Calculated properties

| Formula | Space group | Case | Method | Remark | Result |
|---|---|---|---|---|---|
| vacuum-separated Hf0.5Zr0.5O2 (101) slab containing 8 cation planes and constructed from the non-centrosymmetric orthorhombic structure (space group Pca2_1) | - | polar axis c, Hf and Zr in alternate planes, with 1 × (Cl⁻ added on the positive face and H⁺ added on the negative face) per 37 Å² cell | r²SCAN+rVV10 | not checked against measurements | average bond length in cation layer 1 from the positive polar surface 2.109 angstrom; average bond length in cation layer 2 from the positive polar surface 2.153 angstrom; average bond length in cation layer 3 from the positive polar surface 2.141 angstrom; average bond length in cation layer 4 from the positive polar surface 2.143 angstrom; average bond length in cation layer 5 from the positive polar surface 2.140 angstrom; average bond length in cation layer 6 from the positive polar surface 2.139 angstrom |
| non-crystalline In–Ga–Zn oxide with [In]:[Ga]:[Zn] = 1:3:2 | - | Ga atom (bonded to 4 O; 2.14 Å from the defect) at an O vacancy (charge 0; the missing O was bonded to 3 Ga; nearest metals Ga at 1.4 Å, Ga at 1.7 Å, Ga at 2.1 Å, Ga at 3.5 Å and Ga at 3.5 Å) | HSE06 on r²SCAN geometries | such values missed their lab check; a learned potential made the glass | ⁷¹Ga quadrupole coupling constant (C_Q) -20.9 MHz |
| reaction MoH(Cp)* → Mo(Cp)* + H* on Si-terminated Mo3Si(110) | - | - | harmonic transition-state theory on rev-vdW-DF2 | this method missed its lab check on barriers | lg(k_fwd/s⁻¹) at 200 °C 9.4; lg(k_fwd/s⁻¹) at 300 °C 10.1; lg(k_fwd/s⁻¹) at 400 °C 10.6; log10 of the reverse reaction rate per site in s⁻¹ at unit coverages and 300 °C 10.9 |
| baddeleyite-type HfO2 | - | interstitial Rh atom, net spin 0 μB at charge +1 and 1 μB at charge 0 | DD-r²SCAN | one charge is never the lowest (negative U) | (+/0) defect level above the top of the valence band 4.90 eV; (+/0) defect level below the bottom of the conduction band 1.68 eV |
| Ru(0001) with an adatom | - | reaction Ru* + 2 CO(g) → Ru(CO)2(g) at the added Ru atom (originally bonded to 3 Ru), 1.57 nm² cell | rev-vdW-DF2//r²SCAN+rVV10 | not checked against measurements; its electronic state is in doubt | overall ΔE per removed atom 0.78 eV |
| amorphous In-Ga oxide (In:Ga = 3:1) | - | O atom (bonded to 4 In; 3.05 Å from the defect) (the lower in coupling of 2 such) at an O vacancy holding two H (charge +2; as one H on metal and a hydroxyl; the missing O was bonded to 3 In; nearest metals In at 1.8 Å, In at 2.2 Å, In at 2.3 Å, In at 3.7 Å and In at 3.7 Å) | HSE06 on r²SCAN geometries | such values missed their lab check; a learned potential made the glass | C_Q (e²qQ/h) of ¹⁷O -2.89 MHz |
| gaseous Ni(O2CH)2 | - | name: bis(formato)nickel | ωB97M-V without VV10//ωB97X-D3(BJ) | a ground state's spin is unsure | permanent dipole moment 0.72 D |
| 2D In2S3 monolayer of the α-In2Se3 structure type | - | in a form with sixfold metals and the middle anion centred (AbCaB), on its own relaxed lattice | r²SCAN+rVV10 | not checked against measurements | energy difference ΔE with respect to the polar phase -20.46 meV per 5-atom cell |
| H_i in a-In-Sn-Zn-O (In:Sn:Zn = 3:1:2) | - | charge -1, with H bonded to In at 1.88 Å, In at 2.07 Å, In at 2.36 Å, and 2.53 Å from the nearest O | r²SCAN | a learned potential made the glass; this method's wavenumbers just missed their lab check | ω_max of H (harmonic) 1421 cm-1; net atomic charge of H from Bader analysis -0.47 e |
| Al1 Ru1 | No. 221 | S incorporated on the Ru sublattice | r²SCAN | not checked against measurements | relative formation energy of S (most stable site = 0) under extreme Ru-rich conditions, at which a native defect forms at no energy cost 2.13 eV; relative formation energy of S (most stable site = 0) under extreme Al-rich conditions, at which a native defect forms at no energy cost 0.23 eV; formation energy relative to the most stable S site, at the midpoint of the chemical potential range 1.18 eV |
| gas-phase dissociative electron attachment e⁻ + Co(CO)(NO)(CNMe) → Co(CO)(NO)⁻ + CNMe | - | CNMe: methyl isocyanide | r²SCAN-D4//ωB97X-D3(BJ) | not checked against measurements | thermodynamic energy threshold E_thr at 0 K 0.44 eV |
| otherwise hydrogen-saturated 2×1 silicon (001) surface | - | gain peak (mostly the Si-H stretch of SiH bonded to three Si) in the infrared difference spectrum (after less before, reacting groups only, field normal to the surface, 20 cm-1 line width) of the step Si2H6(g) → Si2H5* + H* (at the two atoms of one dimer (bare Si and bare Si)), 2.4 nm² cell | r²SCAN+rVV10 | the product may have lower forms | harmonic wavenumber 2154 cm-1 |
| non-crystalline In–Ga–Zn oxide with [In]:[Ga]:[Zn] = 1:1:2 | - | O atom (of those within 4 Å) whose 1s level changes most at interstitial H (charge -1) | r²SCAN ΔSCF | not checked against measurements; a learned potential made the glass; without the cell's charged background, about 0.2 eV higher per unit of positive charge; some sites include a lasting rearrangement of the glass; most sites probably have a lower form | O 1s ⟨ΔEb⟩ over 21 sites (zero at the mean O binding energy of the film without defects) -0.18 eV; lowest of 21 site-resolved oxygen 1s binding-energy shifts, with the oxygen mean in the defect-free film taken as zero -0.80 eV; O 1s BE shift vs. the defect-free film's O mean (highest of 21 sites) 0.45 eV; average O 1s binding energy of the 5 sites bonded to 2 In and 2 Zn minus the average for O in the defect-free film -0.27 eV; O 1s core-level shift (CLS) averaged over the 4 sites with 1 In, 1 Ga and 2 Zn as bonded neighbours, referenced to the mean O binding energy in the defect-free film 0.13 eV |
| gas-phase oxidative addition Ir(C2H4)Cp + SiH2Cl2 → IrH(SiHCl2)(C2H4)Cp | - | - | collision theory for hard spheres 5 Å across | not checked against measurements; no saddle was found, and the real rate may be far lower; may be far slower at low pressure | base-10 logarithm of an upper limit to the limiting high-pressure rate constant k∞ in cm³ molecule⁻¹ s⁻¹ at 100 °C -9.6; base-10 logarithm of an upper limit to the limiting high-pressure rate constant k∞ in cm³ molecule⁻¹ s⁻¹ at 200 °C -9.5; base-10 logarithm of an upper limit to the limiting high-pressure rate constant k∞ in cm³ molecule⁻¹ s⁻¹ at 300 °C -9.5; base-10 logarithm of an upper limit to the limiting high-pressure rate constant k∞ in cm³ molecule⁻¹ s⁻¹ at 400 °C -9.5 |
| reaction C2H6* → 2 CH3* on Al-terminated θ-CuAl2(001) | - | - | RPBE//rev-vdW-DF2 | not checked against measurements | reaction energy with each species adsorbed separately -0.06 eV |
| Mo | No. 229 | kink in the step along [001] on the (110) surface, unreconstructed, from the vicinal (10 5 -1) surface with kinks 7.8 Å apart and terraces 6.6 Å wide, for the Mo atom with 12 neighbours within 3.25 Å | GGA-PBEsol | - | outward relaxation perpendicular to the vicinal surface relative to the bulk-terminated position 0.03 angstrom; average bond length change relative to bulk -0.5 %; occupied d-band center relative to the Fermi level -2.53 eV |
| interstitial C at the asymmetric 52.2° grain boundary (3 -4 0)/(2 -11 10) (Σ75) in CsCl-type NiAl | - | site ranked 35 of 108 from the most stable by a learned potential, 0.81 solute atoms per nm² | GGA-PBEsol | not checked against measurements; may depend on the cell's size | energy change on segregation from the most stable site in bulk NiAl (negative for binding) -1.20 eV |
| α-cristobalite SiO2(101) with 4.9 Q³ silanols/nm² | - | C atom (in C7H15N2, which has no bond to the surface; bonded to 3 H and C; one of 2 alike) of reacted N,N'-dimethyl-2,4-pentanediimine (enamine) (turned into C7H15N2 (with H from the slab, with no bond to the surface)), coverage 0.61 per nm² | r²SCAN ΔSCF on r²SCAN+rVV10 geometries | its lab check passed, but had no case like this; other products may be lower | C 1s BE (vs. E_vac of the adsorbate-free surface, one-point calibration to experiment) 291.17 eV |
| non-crystalline In–Ga–Zn oxide with [In]:[Ga]:[Zn] = 4:1:1 | - | O atom (neighbours Ga at 1.87 Å (which has 5 O), In at 2.10 Å (6 O), In at 2.10 Å (5 O); 2.39 Å from the defect) at an O vacancy (charge +2; the missing O was bonded to 3 In and 1 Zn; nearest metals In at 2.4 Å, In at 2.4 Å, In at 2.5 Å, Zn at 2.5 Å and Zn at 3.2 Å) | r²SCAN ΔSCF | not checked against measurements; a learned potential made the glass; without the cell's charged background, about 0.2 eV higher per unit of positive charge | oxygen 1s core-level binding energy minus its mean value in the film without defects 0.59 eV |
| an O vacancy near the interface of amorphous SiO2 on amorphous InGaZnO4 | - | 2.2 Å into the amorphous InGaZnO4 from interface 2, at a site bonded to 1 Ga + 2 Zn | HSE06 | one site in one model; shallow levels aren't counted; the defect moves or rebonds away from this site; a lower structure may be missing | thermodynamically stable charge state for all Fermi levels in the gap of amorphous InGaZnO4 2 e |
| a-InGaZnO4 (cooling rate 270 K/ps) | - | O atom (bonded to 2 Ga and 1 Zn at 1.84 to 1.91 Å), defect-free, quenched sample 3 | HSE06 on r²SCAN geometries | such values missed their lab check; a learned potential made the glass | C_Q (e²qQ/h) of ¹⁷O 4.85 MHz |
| Mo3Al | Pm-3n | F migration by the interstitial mechanism, under 1 bar of F2, as if the solution stayed dilute and no compound formed | PBEsol + harmonic transition-state theory on rescaled r²SCAN geometries and vibrations | not checked against measurements | log₁₀ of the permeability Φ (atoms m⁻¹ s⁻¹) at 100 °C -3.7; log₁₀ of the permeability Φ (atoms m⁻¹ s⁻¹) at 400 °C 5.9; log₁₀ of the permeability Φ (atoms m⁻¹ s⁻¹) at 800 °C 10.5 |
| ligand redistribution Ti(CH3)Cl3(g) + Si2H6(g) → TiH(CH3)Cl2(g) + SiH3SiH2Cl(g) | - | - | transition-state theory with Eckart tunneling on ωB97M-V//ωB97X-D3(BJ) | not checked against measurements | log10 of the fraction of collisions leading to reaction at 100 °C (high-pressure limit) -21.4; log10 of the fraction of collisions leading to reaction at 200 °C (high-pressure limit) -18.0; log10 of the fraction of collisions leading to reaction at 300 °C (high-pressure limit) -15.8; log10 of the fraction of collisions leading to reaction at 400 °C (high-pressure limit) -14.2 |
| reaction 3 IrF6(g) + 11/2 SiH2Cl2(g) → Ir3Si(s) + 9/2 SiF4(g) + 11 HCl(g) | - | - | optB88-vdW//rev-vdW-DF2 | this method missed its lab check, putting depositions too far uphill | ZPE-uncorrected reaction energy (electronic energies only) -33.29 eV; ΔG_rxn (200 °C, each gas at 1 bar) -37.37 eV; ΔG_rxn (300 °C, each gas at 1 bar) -38.18 eV; ΔG_rxn (400 °C, each gas at 1 bar) -39.00 eV |
| an As vacancy near the interface of Al2O3 on cation-terminated In0.5Ga0.5As(001) | - | 4.8 Å into the In0.5Ga0.5As from interface 2, the lower cation-terminated (001) face of In0.5Ga0.5As against Al2O3, at a site bonded to 2 Ga + 2 In | r²SCAN | one site in one model; one charge is only metastable; the same calculation in HSE06 missed its lab check | ε(+3/+2) − E_VBM, In0.5Ga0.5As -0.11 eV; ε(+3/+1) − E_VBM, In0.5Ga0.5As -0.39 eV; ε(+2/+1) − E_VBM, In0.5Ga0.5As -0.67 eV; ε(+1/0) − E_VBM, In0.5Ga0.5As 0.48 eV; ε(+1/-1) − E_VBM, In0.5Ga0.5As 0.39 eV; ε(0/-1) − E_VBM, In0.5Ga0.5As 0.29 eV |
| β-Si3N4 | No. 176 | Ti incorporated on the Si sublattice, charge -1, spin 1/2, about Cs symmetry, nucleus: Ti with 4 N at 1.93 to 1.99 Å, part of the defect and with the most spin | r²SCAN on HSE06 geometries | - | net unpaired spin inside the atomic Voronoi polyhedron 0.805 electrons |
| 4H-SiC | No. 186 | Ni incorporated on the Si sublattice, 4H polytype, hexagonal (h) Si site, charge -1, 3 unpaired electrons, no free-carrier scattering, 1e20 defects/cm³, averaged over directions | PBEsol (partly with r²SCAN force constants) + T-matrix and Boltzmann transport | the same calculation in r2SCAN missed its lab check on dopants that give free carriers; the defect's scattering is probably a little low; leaves out scattering by the defect's spin or reorientation; from a small supercell, whose images affect the defect strongly | lattice thermal conductivity at room temperature with a boundary scattering length of 20 nm 24.4 W m-1 K-1; lattice thermal conductivity at room temperature with a boundary scattering length of 100 nm 51.6 W m-1 K-1; lattice thermal conductivity at room temperature with a boundary scattering length of 1000 nm 97.5 W m-1 K-1 |
| α-Al2O3 | No. 167 | interstitial Mn atom, with the pure elements as reservoirs | r²SCAN with HSE06 band edges | a lower state may be missing; not checked against measurements | defect formation energy with EF halfway between the VBM and CBM 5.35 eV; equilibrium charge state for a mid-gap Fermi level 2 e |
| gaseous ZrCl4(PMe3)⁺ | - | doublet, cation of: tetrachloro(trimethylphosphine)zirconium | ωB97X-D3(BJ) | - | largest angle subtended at Zr by Cl and P 179 ° |
| chlorine adatom on free-standing single-layer 1T-HfSe2 | - | - | dielectric-dependent range-separated hybrid r²SCAN | depends on the cell's size; one charge is never the lowest in HSE06 (negative U); such values missed their lab check | (+/0) defect level above the top of the valence band 0.70 eV; (+/0) defect level below the bottom of the conduction band 1.36 eV; charge-state transition energy E(+1/0) on the absolute vacuum scale -5.80 eV |
| neutral Mo atom interacting with a neutral Cs atom in vacuum | - | lowest electronic state found, relative to the separate atoms | scalar-relativistic ωB97M-V | not checked against measurements | V(r = 2.4 Å) 0.933 eV; V(r = 2.6 Å) 0.157 eV; V(r = 2.8 Å) -0.344 eV; V(r = 3 Å) -0.664 eV |
| reaction [Zn(H3SiO4)(H2O)5]⁺(aq) ⇌ [Zn(H3SiO4)(OH)(H2O)4](aq) + H⁺(aq) | - | ligand, in any protonation state: silicate | PBE0-D3(BJ)/SMD//B3LYP-D4 with 12 explicit outer waters | the same calculation in ωB97M-V/SMD missed its lab check; the method's mean absolute error on like measurements is 2.2 log units | acidity constant pK_a at 25 °C 7.1 |